[r2SCAN] PdNiMg4La2 in Amm2 (remark: metallic, and in good metals electrons carry most of the heat): Pugh's ratio B/G = 2.51, longitudinal sound velocity = 4.16 km s⁻¹, transverse elastic wave velocity v_t = 2.12 km s⁻¹, v_m = 2.38 km s⁻¹, θ_Debye = 249 K, minimum lattice contribution to the thermal conductivity = 0.58 W/(m·K)
[r2SCAN] TaTiB4 in Immm (remark: metallic, and in good metals electrons carry most of the heat): Pugh's ratio B/G = 1.15, longitudinal sound velocity = 8.57 km s⁻¹, transverse elastic wave velocity v_t = 5.43 km s⁻¹, v_m = 5.97 km s⁻¹, θ_Debye = 861 K, minimum lattice contribution to the thermal conductivity = 2.5 W/(m·K)
[r2SCAN] Ga2AgSc in Pnma (remark: metallic, and in good metals electrons carry most of the heat): Pugh's ratio B/G = 1.71, longitudinal sound velocity = 5.02 km s⁻¹, transverse elastic wave velocity v_t = 2.88 km s⁻¹, v_m = 3.20 km s⁻¹, θ_Debye = 367 K, minimum lattice contribution to the thermal conductivity = 0.89 W/(m·K)
[r2SCAN+rVV10] C13H9F2NO in P-1: Pugh's ratio B/G = 1.90, longitudinal sound velocity = 4.10 km s⁻¹, transverse elastic wave velocity v_t = 2.28 km s⁻¹, v_m = 2.54 km s⁻¹, θ_Debye = 362 K, minimum lattice contribution to the thermal conductivity = 1.1 W/(m·K)
[r2SCAN] Ba4Ag3Ga in Pmm2 (remark: metallic, and in good metals electrons carry most of the heat): Pugh's ratio B/G = 2.44, longitudinal sound velocity = 2.58 km s⁻¹, transverse elastic wave velocity v_t = 1.33 km s⁻¹, v_m = 1.49 km s⁻¹, θ_Debye = 134 K, minimum lattice contribution to the thermal conductivity = 0.27 W/(m·K)
[r2SCAN] Pt9Pd2Mn in P4/mmm (remark: metallic, and in good metals electrons carry most of the heat): Pugh's ratio B/G = 3.37, longitudinal sound velocity = 4.26 km s⁻¹, transverse elastic wave velocity v_t = 1.96 km s⁻¹, v_m = 2.21 km s⁻¹, θ_Debye = 266 K, minimum lattice contribution to the thermal conductivity = 0.75 W/(m·K)
[r2SCAN] ZrY5 in Amm2 (remark: metallic, and in good metals electrons carry most of the heat): Pugh's ratio B/G = 1.70, longitudinal sound velocity = 4.19 km s⁻¹, transverse elastic wave velocity v_t = 2.40 km s⁻¹, v_m = 2.67 km s⁻¹, θ_Debye = 252 K, minimum lattice contribution to the thermal conductivity = 0.50 W/(m·K)
[r2SCAN] Al3PtNi2 in P-3m1 (remark: metallic, and in good metals electrons carry most of the heat): Pugh's ratio B/G = 3.04, longitudinal sound velocity = 5.58 km s⁻¹, transverse elastic wave velocity v_t = 2.67 km s⁻¹, v_m = 3.00 km s⁻¹, θ_Debye = 383 K, minimum lattice contribution to the thermal conductivity = 1.1 W/(m·K)
[r2SCAN] Al3Ti4Y2N3 in C2/c (remark: metallic, and in good metals electrons carry most of the heat): Pugh's ratio B/G = 1.34, longitudinal sound velocity = 7.79 km s⁻¹, transverse elastic wave velocity v_t = 4.76 km s⁻¹, v_m = 5.26 km s⁻¹, θ_Debye = 637 K, minimum lattice contribution to the thermal conductivity = 1.6 W/(m·K)
[r2SCAN] Y3SbO7 in P-1: Pugh's ratio B/G = 1.87, longitudinal sound velocity = 6.97 km s⁻¹, transverse elastic wave velocity v_t = 3.89 km s⁻¹, v_m = 4.34 km s⁻¹, θ_Debye = 546 K, minimum lattice contribution to the thermal conductivity = 1.5 W/(m·K)
[r2SCAN+U] Mo2FeKO8 in P-3m1: Pugh's ratio B/G = 1.71, longitudinal sound velocity = 4.56 km s⁻¹, transverse elastic wave velocity v_t = 2.61 km s⁻¹, v_m = 2.90 km s⁻¹, θ_Debye = 339 K, minimum lattice contribution to the thermal conductivity = 0.84 W/(m·K)
[r2SCAN] Nb14WMn in P4/mmm (remark: metallic, and in good metals electrons carry most of the heat): Pugh's ratio B/G = 4.17, longitudinal sound velocity = 4.95 km s⁻¹, transverse elastic wave velocity v_t = 2.11 km s⁻¹, v_m = 2.39 km s⁻¹, θ_Debye = 273 K, minimum lattice contribution to the thermal conductivity = 0.75 W/(m·K)
[r2SCAN] Cu2Ca3O4Cl2 in I4/mmm: Pugh's ratio B/G = 1.49, longitudinal sound velocity = 5.75 km s⁻¹, transverse elastic wave velocity v_t = 3.42 km s⁻¹, v_m = 3.78 km s⁻¹, θ_Debye = 463 K, minimum lattice contribution to the thermal conductivity = 1.2 W/(m·K)
[r2SCAN+rVV10] InBaAs in Pnma (remark: metallic, and in good metals electrons carry most of the heat): Pugh's ratio B/G = 1.62, longitudinal sound velocity = 3.58 km s⁻¹, transverse elastic wave velocity v_t = 2.08 km s⁻¹, v_m = 2.31 km s⁻¹, θ_Debye = 218 K, minimum lattice contribution to the thermal conductivity = 0.43 W/(m·K)
[r2SCAN+U] MnRb2F5 in P4/mmm: Pugh's ratio B/G = 1.84, longitudinal sound velocity = 3.47 km s⁻¹, transverse elastic wave velocity v_t = 1.95 km s⁻¹, v_m = 2.17 km s⁻¹, θ_Debye = 243 K, minimum lattice contribution to the thermal conductivity = 0.58 W/(m·K)
[r2SCAN] CaCu2As2 in P4/nmm (remark: metallic, and in good metals electrons carry most of the heat): Pugh's ratio B/G = 2.52, longitudinal sound velocity = 4.75 km s⁻¹, transverse elastic wave velocity v_t = 2.42 km s⁻¹, v_m = 2.71 km s⁻¹, θ_Debye = 310 K, minimum lattice contribution to the thermal conductivity = 0.79 W/(m·K)
[r2SCAN] InNi9Zr2 in P4/mmm (remark: metallic, and in good metals electrons carry most of the heat): Pugh's ratio B/G = 2.25, longitudinal sound velocity = 5.70 km s⁻¹, transverse elastic wave velocity v_t = 3.01 km s⁻¹, v_m = 3.36 km s⁻¹, θ_Debye = 429 K, minimum lattice contribution to the thermal conductivity = 1.2 W/(m·K)
[r2SCAN] Ag2ZnF4 in Pbam: Pugh's ratio B/G = 3.70, longitudinal sound velocity = 3.81 km s⁻¹, transverse elastic wave velocity v_t = 1.70 km s⁻¹, v_m = 1.92 km s⁻¹, θ_Debye = 242 K, minimum lattice contribution to the thermal conductivity = 0.72 W/(m·K)
[r2SCAN] Co2ZrHfSb2 in Pm: Pugh's ratio B/G = 1.68, longitudinal sound velocity = 5.31 km s⁻¹, transverse elastic wave velocity v_t = 3.06 km s⁻¹, v_m = 3.40 km s⁻¹, θ_Debye = 383 K, minimum lattice contribution to the thermal conductivity = 0.91 W/(m·K)
[r2SCAN+U] Ba6Co5O15 in P1: Pugh's ratio B/G = 2.11, longitudinal sound velocity = 5.32 km s⁻¹, transverse elastic wave velocity v_t = 2.87 km s⁻¹, v_m = 3.20 km s⁻¹, θ_Debye = 394 K, minimum lattice contribution to the thermal conductivity = 1.1 W/(m·K)
[r2SCAN+rVV10] C20H12FeN8Pd in P-1: Pugh's ratio B/G = 1.97, longitudinal sound velocity = 4.66 km s⁻¹, transverse elastic wave velocity v_t = 2.56 km s⁻¹, v_m = 2.86 km s⁻¹, θ_Debye = 385 K, minimum lattice contribution to the thermal conductivity = 1.1 W/(m·K)
[r2SCAN] Nb5Te4 in I4/m (remark: metallic, and in good metals electrons carry most of the heat): Pugh's ratio B/G = 1.96, longitudinal sound velocity = 4.08 km s⁻¹, transverse elastic wave velocity v_t = 2.25 km s⁻¹, v_m = 2.51 km s⁻¹, θ_Debye = 266 K, minimum lattice contribution to the thermal conductivity = 0.61 W/(m·K)
[r2SCAN] RhSrSi in P213 (remark: metallic, and in good metals electrons carry most of the heat): Pugh's ratio B/G = 7.00, longitudinal sound velocity = 4.25 km s⁻¹, transverse elastic wave velocity v_t = 1.47 km s⁻¹, v_m = 1.67 km s⁻¹, θ_Debye = 176 K, minimum lattice contribution to the thermal conductivity = 0.50 W/(m·K)
[r2SCAN] nickel bismuthide in Cmcm (remark: metallic, and in good metals electrons carry most of the heat): Pugh's ratio B/G = 3.07, longitudinal sound velocity = 3.42 km s⁻¹, transverse elastic wave velocity v_t = 1.63 km s⁻¹, v_m = 1.83 km s⁻¹, θ_Debye = 205 K, minimum lattice contribution to the thermal conductivity = 0.53 W/(m·K)
[r2SCAN] BaLaAlO4 in P212121: Pugh's ratio B/G = 2.03, longitudinal sound velocity = 5.66 km s⁻¹, transverse elastic wave velocity v_t = 3.09 km s⁻¹, v_m = 3.45 km s⁻¹, θ_Debye = 417 K, minimum lattice contribution to the thermal conductivity = 1.1 W/(m·K)
[r2SCAN] CdCoGd4 in F-43m (remark: metallic, and in good metals electrons carry most of the heat): Pugh's ratio B/G = 2.09, longitudinal sound velocity = 3.11 km s⁻¹, transverse elastic wave velocity v_t = 1.68 km s⁻¹, v_m = 1.88 km s⁻¹, θ_Debye = 188 K, minimum lattice contribution to the thermal conductivity = 0.41 W/(m·K)
[r2SCAN] HfSc2Ba3O9 in P-3m1 (remark: metallic, and in good metals electrons carry most of the heat): Pugh's ratio B/G = 1.96, longitudinal sound velocity = 6.10 km s⁻¹, transverse elastic wave velocity v_t = 3.36 km s⁻¹, v_m = 3.74 km s⁻¹, θ_Debye = 456 K, minimum lattice contribution to the thermal conductivity = 1.2 W/(m·K)
[r2SCAN] Zn2Mg4ScY in P-4m2 (remark: metallic, and in good metals electrons carry most of the heat): Pugh's ratio B/G = 1.54, longitudinal sound velocity = 5.25 km s⁻¹, transverse elastic wave velocity v_t = 3.10 km s⁻¹, v_m = 3.43 km s⁻¹, θ_Debye = 372 K, minimum lattice contribution to the thermal conductivity = 0.85 W/(m·K)
[r2SCAN] HfZr3O8 in P1: Pugh's ratio B/G = 1.92, longitudinal sound velocity = 7.08 km s⁻¹, transverse elastic wave velocity v_t = 3.93 km s⁻¹, v_m = 4.38 km s⁻¹, θ_Debye = 580 K, minimum lattice contribution to the thermal conductivity = 1.6 W/(m·K)
[r2SCAN] Zn5RhSc6 in Cmmm (remark: metallic, and in good metals electrons carry most of the heat): Pugh's ratio B/G = 1.80, longitudinal sound velocity = 5.43 km s⁻¹, transverse elastic wave velocity v_t = 3.07 km s⁻¹, v_m = 3.41 km s⁻¹, θ_Debye = 387 K, minimum lattice contribution to the thermal conductivity = 0.93 W/(m·K)
[r2SCAN] BaCo2Ga3Al6 in P6/mmm (remark: metallic, and in good metals electrons carry most of the heat): Pugh's ratio B/G = 1.38, longitudinal sound velocity = 6.00 km s⁻¹, transverse elastic wave velocity v_t = 3.65 km s⁻¹, v_m = 4.03 km s⁻¹, θ_Debye = 460 K, minimum lattice contribution to the thermal conductivity = 1.1 W/(m·K)
[r2SCAN] Co4LaCaB4 in P4/mmm (remark: metallic, and in good metals electrons carry most of the heat): Pugh's ratio B/G = 1.44, longitudinal sound velocity = 6.34 km s⁻¹, transverse elastic wave velocity v_t = 3.81 km s⁻¹, v_m = 4.21 km s⁻¹, θ_Debye = 536 K, minimum lattice contribution to the thermal conductivity = 1.4 W/(m·K)